Relaxed structures from a DFT study of interstitial V at the Frank partial of interstitial type in Si (Fd-3m)

They can include metastable forms and reference structures, such as a clean host or a free molecule. Learned potentials proposed many of the starting structures, and made any amorphous part.

The defect in the dipole's cell (Si624V, net moment 1 μB), relaxed in r2SCAN:
625
Lattice="20.0514 -20.3168 -0.0005 20.2121 20.3168 -0.0013 0 0 15.3992" pbc="T T T"
Si 25.358 -12.389 0.015
Si 25.38 -10.045 0.044
Si 18.656 -9.756 0.019
Si 14.121 -9.163 0.01
Si 20.908 -9.001 0.031
Si 14.14 -6.771 0.041
Si 32.263 -3.938 0.011
Si 23.275 3.567 0.048
Si 23.305 5.945 0.024
Si 18.801 9.018 0.028
Si 21.046 9.778 0.004
Si 14.352 12.378 0.03
Si 16.627 12.948 -0.002
Si 27.663 -9.518 0.081
Si 27.678 -7.134 0.084
Si 20.943 -6.648 0.061
Si 29.959 -6.623 0.106
Si 16.376 -5.901 0.058
Si 23.227 -5.948 0.07
Si 23.279 -3.566 0.09
Si 16.388 -3.522 0.101
Si 11.805 -2.812 0.115
Si 25.572 -2.829 0.099
Si 18.664 -2.739 0.098
Si 18.675 -0.367 0.138
Si 25.443 -0.393 0.148
Si 20.928 0.388 0.101
Si 21.008 2.761 0.076
Si 14.162 2.883 0.148
Si 27.808 3.015 0.075
Si 16.447 3.597 0.112
Si 16.495 5.971 0.08
Si 9.777 6.555 0.119
Si 18.771 6.668 0.054
Si 12.045 7.121 0.101
Si 12.049 9.496 0.084
Si 14.331 10.037 0.053
Si 29.957 -4.253 0.155
Si 9.754 4.16 0.168
Si 28.93 -1.116 0.323
Si 14.174 0.464 0.26
Si 11.913 -0.297 0.419
Si 27.492 0.686 0.755
Si 8.303 -1.334 1.483
Si 6.016 -1.133 1.613
Si 5.948 1.128 1.67
Si 19.736 -19.144 1.787
Si 6.392 -4.759 1.847
Si 8.51 -3.629 1.843
Si 35.898 -1.965 1.821
Si 33.799 -1.131 1.805
Si 33.701 1.134 1.787
Si 31.418 1.371 1.794
Si 3.837 1.959 1.764
Si 37.797 1.979 1.788
Si 22.136 16.016 1.845
Si 22.096 18.357 1.755
Si 19.95 19.162 1.787
Si 24.113 -16.058 1.881
Si 17.554 -15.994 1.869
Si 19.751 -15.198 1.876
Si 26.441 -13.251 1.938
Si 13.083 -13.201 1.89
Si 19.757 -12.865 1.909
Si 15.267 -12.228 1.906
Si 21.994 -12.132 1.922
Si 15.279 -9.871 1.933
Si 10.813 -9.559 1.899
Si 17.508 -9.016 1.947
Si 10.861 -7.184 1.891
Si 33.357 -4.76 1.937
Si 35.646 -4.264 1.898
Si 31.186 3.686 1.874
Si 26.617 3.838 1.938
Si 6.357 4.742 1.9
Si 33.312 4.789 1.872
Si 26.656 6.208 1.921
Si 28.83 7.259 1.895
Si 22.192 9.047 1.932
Si 28.886 9.626 1.892
Si 24.417 9.913 1.912
Si 17.716 12.148 1.923
Si 24.432 12.266 1.886
Si 19.946 12.886 1.899
Si 26.619 13.233 1.868
Si 19.946 15.217 1.869
Si 28.745 -10.445 2.009
Si 22.027 -9.793 1.953
Si 24.306 -9.157 1.968
Si 31.029 -7.547 2.019
Si 24.35 -6.784 1.99
Si 17.529 -6.655 1.979
Si 26.639 -6.149 2.006
Si 12.985 -6.028 1.97
Si 19.792 -5.879 1.987
Si 26.684 -3.719 2.024
Si 12.973 -3.594 2.03
Si 19.825 -3.517 2.017
Si 22.111 -2.777 2.017
Si 15.234 -2.74 2.034
Si 22.023 -0.402 2.03
Si 24.233 0.387 2.015
Si 17.588 2.795 2.038
Si 24.415 2.8 1.976
Si 19.871 3.534 2.009
Si 19.91 5.897 1.981
Si 13.11 6.191 2.03
Si 22.167 6.687 1.957
Si 15.389 6.814 2.004
Si 8.693 7.493 2.027
Si 15.417 9.175 1.977
Si 17.689 9.813 1.951
Si 10.97 10.405 2.013
Si 13.273 13.233 1.959
Si 28.941 -2.944 2.109
Si 17.565 0.42 2.09
Si 10.787 3.153 2.126
Si 13.068 3.788 2.065
Si 15.303 -0.346 2.157
Si 10.873 0.717 2.421
Si 27.466 0.745 3.178
Si 8.823 -0.062 3.345
Si 5.037 -1.92 3.56
Si 7.144 1.598 3.59
Si 20.743 -18.34 3.721
Si 32.626 -1.597 3.735
Si 2.882 -1.152 3.673
Si 36.883 -1.147 3.741
Si 30.995 0.112 3.694
Si 2.833 1.16 3.689
Si 36.841 1.167 3.729
Si 34.695 1.939 3.703
Si 18.962 18.351 3.726
Si 20.824 -15.997 3.798
Si 23.042 -15.259 3.808
Si 16.466 -15.224 3.802
Si 16.436 -12.902 3.828
Si 23.078 -12.945 3.844
Si 18.649 -12.092 3.838
Si 11.961 -10.22 3.826
Si 9.713 -6.533 3.808
Si 5.187 -4.209 3.763
Si 9.732 -4.145 3.791
Si 27.814 3.054 3.804
Si 7.438 3.883 3.821
Si 29.966 4.22 3.8
Si 34.511 4.234 3.796
Si 29.986 6.598 3.814
Si 32.128 7.735 3.815
Si 27.74 10.269 3.823
Si 21.055 12.119 3.827
Si 27.788 12.63 3.801
Si 16.63 12.946 3.849
Si 23.264 12.936 3.808
Si 16.664 15.259 3.823
Si 23.23 15.255 3.775
Si 18.875 16.01 3.795
Si 25.358 -12.387 3.862
Si 25.381 -10.043 3.89
Si 18.66 -9.75 3.868
Si 27.666 -9.514 3.927
Si 14.123 -9.16 3.86
Si 20.911 -8.997 3.88
Si 27.679 -7.129 3.928
Si 14.143 -6.769 3.892
Si 20.946 -6.643 3.907
Si 29.956 -6.591 3.939
Si 16.379 -5.899 3.908
Si 23.23 -5.945 3.915
Si 32.279 -3.886 3.858
Si 23.283 -3.561 3.941
Si 25.577 -2.818 3.937
Si 18.671 -2.738 3.949
Si 28.941 -0.873 3.889
Si 25.461 -0.372 3.877
Si 21.02 2.759 3.937
Si 23.29 3.559 3.916
Si 23.313 5.939 3.887
Si 16.494 5.971 3.93
Si 18.77 6.669 3.905
Si 25.534 6.849 3.882
Si 18.801 9.019 3.877
Si 25.566 9.228 3.852
Si 12.049 9.496 3.936
Si 21.045 9.78 3.855
Si 14.331 10.035 3.902
Si 14.355 12.376 3.878
Si 29.97 -4.2 3.966
Si 16.392 -3.52 3.951
Si 11.804 -2.812 3.966
Si 18.7 -0.366 4.01
Si 20.968 0.386 3.988
Si 14.162 2.883 3.997
Si 16.446 3.597 3.963
Si 9.752 4.161 4.017
Si 9.776 6.556 3.967
Si 12.044 7.121 3.953
Si 14.172 0.464 4.11
Si 11.911 -0.298 4.269
Si 8.3 -1.333 5.331
Si 6.013 -1.132 5.462
Si 5.941 1.129 5.521
Si 33.821 -1.129 5.648
Si 33.771 1.137 5.633
Si 31.508 1.385 5.585
Si 3.829 1.959 5.616
Si 22.098 18.357 5.613
Si 19.748 -19.144 5.657
Si 24.11 -16.058 5.731
Si 17.556 -15.994 5.726
Si 19.75 -15.201 5.729
Si 13.085 -13.199 5.74
Si 10.862 -7.19 5.742
Si 6.39 -4.756 5.699
Si 35.647 -4.264 5.747
Si 8.509 -3.628 5.694
Si 35.914 -1.968 5.672
Si 37.814 1.98 5.671
Si 31.184 3.68 5.719
Si 6.355 4.742 5.749
Si 33.306 4.793 5.724
Si 28.889 9.607 5.747
Si 24.428 12.276 5.739
Si 26.617 13.237 5.721
Si 19.949 15.217 5.722
Si 22.139 16.017 5.698
Si 19.952 19.163 5.652
Si 26.439 -13.25 5.787
Si 19.754 -12.87 5.76
Si 15.269 -12.226 5.756
Si 21.988 -12.142 5.772
Si 15.281 -9.869 5.782
Si 22.015 -9.806 5.803
Si 10.814 -9.568 5.751
Si 24.291 -9.181 5.817
Si 17.511 -9.014 5.796
Si 24.321 -6.817 5.839
Si 17.533 -6.652 5.828
Si 12.985 -6.031 5.821
Si 19.798 -5.875 5.836
Si 33.354 -4.761 5.776
Si 24.462 2.779 5.835
Si 26.715 3.643 5.816
Si 19.908 5.898 5.831
Si 26.71 6.081 5.79
Si 22.165 6.687 5.81
Si 28.838 7.23 5.75
Si 22.19 9.048 5.783
Si 15.418 9.174 5.825
Si 17.689 9.812 5.802
Si 24.41 9.926 5.769
Si 17.718 12.146 5.774
Si 19.947 12.887 5.751
Si 13.272 13.232 5.801
Si 28.744 -10.443 5.857
Si 31.023 -7.527 5.865
Si 26.6 -6.198 5.851
Si 26.645 -3.788 5.872
Si 12.973 -3.595 5.88
Si 19.832 -3.511 5.866
Si 22.125 -2.777 5.868
Si 15.235 -2.741 5.884
Si 22.164 -0.399 5.89
Si 17.561 0.419 5.94
Si 24.446 0.385 5.886
Si 17.588 2.795 5.889
Si 19.871 3.535 5.86
Si 13.068 3.785 5.913
Si 13.11 6.186 5.877
Si 15.389 6.813 5.853
Si 8.693 7.494 5.876
Si 10.966 10.416 5.859
Si 28.964 -3.344 6.023
Si 15.299 -0.347 6.007
Si 10.787 3.152 5.976
Si 29.015 -0.986 6.299
Si 10.873 0.717 6.27
Si 8.823 -0.061 7.193
Si 5.04 -1.919 7.412
Si 30.923 -0.011 7.351
Si 7.145 1.599 7.437
Si 32.612 -1.634 7.55
Si 2.888 -1.15 7.527
Si 2.835 1.161 7.549
Si 20.745 -18.341 7.59
Si 5.186 -4.207 7.615
Si 9.732 -4.146 7.64
Si 36.869 -1.151 7.604
Si 36.824 1.163 7.602
Si 34.674 1.933 7.58
Si 27.789 12.625 7.65
Si 23.229 15.257 7.629
Si 18.874 16.01 7.645
Si 18.953 18.353 7.587
Si 20.823 -15.999 7.652
Si 23.041 -15.262 7.661
Si 16.458 -15.228 7.654
Si 16.429 -12.906 7.68
Si 23.074 -12.949 7.695
Si 25.354 -12.395 7.714
Si 18.642 -12.098 7.689
Si 11.959 -10.232 7.678
Si 25.373 -10.053 7.742
Si 18.653 -9.758 7.719
Si 14.122 -9.165 7.71
Si 20.902 -9.009 7.731
Si 14.143 -6.772 7.742
Si 9.713 -6.535 7.657
Si 32.276 -3.92 7.706
Si 27.898 2.814 7.731
Si 7.438 3.883 7.67
Si 29.958 4.167 7.657
Si 34.501 4.228 7.651
Si 23.32 5.93 7.73
Si 29.985 6.56 7.668
Si 25.548 6.823 7.704
Si 32.122 7.719 7.666
Si 18.8 9.019 7.728
Si 25.573 9.21 7.685
Si 21.043 9.781 7.706
Si 14.331 10.034 7.748
Si 27.741 10.262 7.671
Si 21.055 12.12 7.678
Si 14.355 12.374 7.723
Si 16.629 12.945 7.699
Si 23.262 12.94 7.661
Si 16.665 15.258 7.671
Si 27.658 -9.528 7.779
Si 27.664 -7.147 7.784
Si 20.933 -6.657 7.759
Si 29.953 -6.658 7.832
Si 23.213 -5.971 7.768
Si 16.38 -5.9 7.757
Si 23.258 -3.594 7.793
Si 16.394 -3.52 7.8
Si 25.547 -2.895 7.805
Si 11.804 -2.813 7.815
Si 18.674 -2.739 7.797
Si 18.719 -0.367 7.842
Si 20.997 0.382 7.81
Si 21.03 2.755 7.779
Si 14.161 2.883 7.847
Si 23.302 3.55 7.757
Si 16.446 3.597 7.812
Si 16.493 5.971 7.78
Si 9.775 6.555 7.816
Si 18.769 6.669 7.755
Si 12.044 7.116 7.796
Si 12.05 9.49 7.777
Si 29.98 -4.298 7.906
Si 25.539 -0.469 7.851
Si 9.752 4.16 7.866
Si 27.818 0.247 7.953
Si 14.171 0.464 7.959
Si 11.911 -0.298 8.118
Si 8.304 -1.333 9.181
Si 6.018 -1.131 9.313
Si 5.95 1.129 9.372
Si 31.327 1.28 9.361
Si 19.732 -19.144 9.52
Si 6.391 -4.758 9.547
Si 8.509 -3.628 9.542
Si 35.867 -1.966 9.526
Si 33.756 -1.143 9.49
Si 33.629 1.117 9.454
Si 3.84 1.959 9.468
Si 37.791 1.976 9.54
Si 22.134 16.022 9.548
Si 22.099 18.361 9.465
Si 19.954 19.164 9.504
Si 24.112 -16.059 9.582
Si 17.548 -15.998 9.578
Si 19.744 -15.205 9.581
Si 26.438 -13.254 9.639
Si 13.072 -13.221 9.592
Si 19.748 -12.874 9.612
Si 15.257 -12.238 9.607
Si 21.984 -12.146 9.623
Si 15.275 -9.879 9.633
Si 10.812 -9.572 9.599
Si 17.504 -9.021 9.647
Si 10.862 -7.193 9.591
Si 33.364 -4.776 9.621
Si 35.649 -4.269 9.597
Si 26.703 3.641 9.63
Si 31.166 3.614 9.569
Si 6.356 4.739 9.6
Si 33.287 4.764 9.578
Si 26.704 6.073 9.619
Si 28.837 7.215 9.596
Si 22.192 9.044 9.629
Si 28.889 9.596 9.595
Si 24.417 9.912 9.608
Si 17.716 12.147 9.624
Si 24.432 12.266 9.583
Si 19.945 12.888 9.6
Si 26.617 13.235 9.568
Si 19.945 15.218 9.573
Si 28.743 -10.452 9.71
Si 22.01 -9.811 9.654
Si 24.286 -9.188 9.67
Si 31.034 -7.588 9.724
Si 24.312 -6.825 9.694
Si 17.528 -6.658 9.679
Si 26.593 -6.219 9.714
Si 12.985 -6.033 9.669
Si 19.791 -5.882 9.688
Si 26.624 -3.813 9.735
Si 12.974 -3.596 9.728
Si 19.826 -3.518 9.719
Si 22.115 -2.786 9.722
Si 15.236 -2.741 9.732
Si 22.119 -0.408 9.74
Si 24.377 0.362 9.742
Si 17.591 2.794 9.735
Si 24.453 2.762 9.678
Si 19.876 3.532 9.704
Si 19.912 5.895 9.677
Si 13.109 6.189 9.727
Si 22.169 6.684 9.653
Si 15.387 6.814 9.702
Si 8.691 7.488 9.727
Si 15.416 9.175 9.675
Si 17.687 9.813 9.651
Si 10.974 10.375 9.713
Si 13.273 13.218 9.65
Si 28.909 -3.226 9.809
Si 17.574 0.418 9.778
Si 10.786 3.153 9.825
Si 13.067 3.787 9.762
Si 15.307 -0.347 9.85
Si 28.767 -0.773 10.063
Si 10.872 0.718 10.118
Si 8.826 -0.063 11.043
Si 30.77 -0.094 11.201
Si 5.044 -1.919 11.261
Si 7.151 1.598 11.289
Si 20.756 -18.341 11.435
Si 32.538 -1.667 11.394
Si 2.892 -1.152 11.378
Si 36.855 -1.15 11.442
Si 2.844 1.159 11.397
Si 36.742 1.161 11.447
Si 34.557 1.907 11.417
Si 18.942 18.354 11.431
Si 20.826 -15.999 11.5
Si 23.042 -15.261 11.51
Si 16.445 -15.24 11.506
Si 16.42 -12.916 11.531
Si 23.075 -12.949 11.545
Si 18.635 -12.104 11.54
Si 11.957 -10.234 11.526
Si 9.713 -6.535 11.504
Si 5.187 -4.208 11.463
Si 9.733 -4.146 11.488
Si 32.262 -3.957 11.542
Si 7.439 3.883 11.521
Si 29.942 4.145 11.503
Si 34.482 4.21 11.503
Si 29.986 6.548 11.516
Si 25.549 6.816 11.545
Si 32.116 7.716 11.515
Si 25.574 9.205 11.53
Si 27.74 10.262 11.514
Si 21.054 12.12 11.525
Si 27.789 12.625 11.495
Si 23.261 12.94 11.501
Si 16.661 15.259 11.524
Si 23.229 15.258 11.473
Si 18.87 16.011 11.496
Si 25.354 -12.396 11.565
Si 25.373 -10.054 11.594
Si 18.65 -9.762 11.57
Si 27.658 -9.534 11.632
Si 14.119 -9.168 11.56
Si 20.901 -9.01 11.582
Si 27.662 -7.155 11.639
Si 14.141 -6.774 11.592
Si 20.933 -6.657 11.611
Si 29.943 -6.65 11.632
Si 23.214 -5.967 11.623
Si 16.377 -5.902 11.608
Si 23.262 -3.588 11.649
Si 18.668 -2.74 11.647
Si 21.025 2.755 11.628
Si 27.835 2.873 11.565
Si 23.298 3.55 11.6
Si 23.318 5.93 11.576
Si 16.492 5.972 11.627
Si 18.768 6.669 11.6
Si 18.799 9.019 11.575
Si 12.053 9.482 11.638
Si 21.042 9.781 11.551
Si 14.332 10.033 11.601
Si 14.356 12.373 11.576
Si 16.629 12.945 11.55
Si 29.958 -4.282 11.686
Si 16.39 -3.522 11.65
Si 25.551 -2.873 11.666
Si 11.804 -2.813 11.663
Si 18.705 -0.368 11.694
Si 25.474 -0.444 11.694
Si 20.976 0.382 11.665
Si 14.16 2.883 11.694
Si 16.444 3.597 11.658
Si 9.753 4.16 11.717
Si 9.776 6.555 11.668
Si 12.047 7.112 11.654
Si 14.171 0.464 11.802
Si 27.667 0.409 11.854
Si 11.911 -0.298 11.964
Si 8.307 -1.333 13.031
Si 6.021 -1.132 13.163
Si 5.955 1.128 13.222
Si 19.728 -19.146 13.349
Si 33.723 -1.158 13.318
V 29.372 -0.683 13.345
Si 33.526 1.095 13.317
Si 31.197 1.242 13.318
Si 3.846 1.96 13.316
Si 22.098 18.356 13.31
Si 19.952 19.162 13.345
Si 24.114 -16.057 13.432
Si 17.553 -15.999 13.421
Si 19.748 -15.202 13.428
Si 13.06 -13.227 13.442
Si 10.812 -9.569 13.447
Si 10.861 -7.19 13.439
Si 6.392 -4.757 13.394
Si 35.635 -4.262 13.444
Si 8.511 -3.628 13.391
Si 35.849 -1.957 13.358
Si 37.785 1.973 13.356
Si 31.125 3.602 13.442
Si 33.266 4.752 13.428
Si 28.835 7.225 13.44
Si 28.887 9.604 13.438
Si 24.409 9.926 13.443
Si 24.428 12.275 13.425
Si 26.617 13.237 13.414
Si 19.946 15.217 13.421
Si 22.137 16.015 13.397
Si 26.441 -13.251 13.489
Si 19.752 -12.87 13.46
Si 15.25 -12.244 13.457
Si 21.988 -12.139 13.472
Si 15.272 -9.882 13.483
Si 22.019 -9.802 13.504
Si 24.296 -9.172 13.52
Si 17.503 -9.022 13.497
Si 24.333 -6.805 13.543
Si 17.527 -6.659 13.53
Si 12.983 -6.032 13.519
Si 19.791 -5.881 13.539
Si 33.35 -4.772 13.477
Si 24.438 2.781 13.533
Si 19.867 3.536 13.549
Si 26.686 3.67 13.495
Si 6.358 4.741 13.451
Si 19.906 5.898 13.524
Si 26.696 6.096 13.477
Si 22.162 6.688 13.496
Si 22.189 9.048 13.474
Si 15.418 9.175 13.527
Si 17.69 9.811 13.502
Si 17.717 12.146 13.475
Si 19.946 12.886 13.45
Si 13.27 13.222 13.502
Si 28.744 -10.448 13.562
Si 31.023 -7.545 13.56
Si 26.617 -6.176 13.562
Si 26.693 -3.756 13.58
Si 12.971 -3.596 13.578
Si 19.822 -3.517 13.569
Si 29.015 -3.184 13.621
Si 22.11 -2.779 13.571
Si 15.232 -2.741 13.582
Si 22.097 -0.401 13.598
Si 17.551 0.419 13.623
Si 24.347 0.385 13.594
Si 17.584 2.795 13.582
Si 13.069 3.784 13.614
Si 13.112 6.186 13.581
Si 15.389 6.814 13.553
Si 8.694 7.491 13.579
Si 10.968 10.404 13.558
Si 15.294 -0.347 13.698
Si 10.788 3.152 13.675
Si 10.876 0.717 13.969
Si 8.829 -0.064 14.895
Si 5.043 -1.922 15.109
Si 7.152 1.598 15.14
Si 2.891 -1.152 15.222
Si 2.841 1.159 15.238
Si 34.587 1.915 15.224
Si 20.753 -18.34 15.268
Si 20.827 -15.997 15.347
Si 16.454 -15.235 15.347
Si 5.189 -4.211 15.312
Si 9.732 -4.144 15.339
Si 32.622 -1.657 15.282
Si 36.849 -1.15 15.279
Si 36.762 1.163 15.265
Si 34.495 4.216 15.336
Si 27.788 12.63 15.343
Si 23.232 15.252 15.325
Si 18.869 16.012 15.343
Si 18.938 18.355 15.27
Si 23.043 -15.258 15.359
Si 16.426 -12.911 15.376
Si 23.078 -12.945 15.394
Si 18.641 -12.098 15.387
Si 11.958 -10.223 15.376
Si 9.713 -6.532 15.354
Si 30.947 -0.011 15.361
Si 7.441 3.883 15.371
Si 29.943 4.209 15.376
Si 29.982 6.592 15.369
Si 25.521 6.867 15.378
Si 32.121 7.731 15.368
Si 25.561 9.239 15.368
Si 27.739 10.27 15.36
Si 21.057 12.118 15.376
Si 23.266 12.932 15.355
Si 16.658 15.262 15.369
